{"formula": "(10-11)-oriented rhombohedral N₂Nb₃ surface", "sg": "#167", "case": "8.7 Å thin film", "xc": "HSE", "density of electronic states g(E) within roughly 0.2 eV on either side of the Fermi level [states/eV per atom]": 0.226}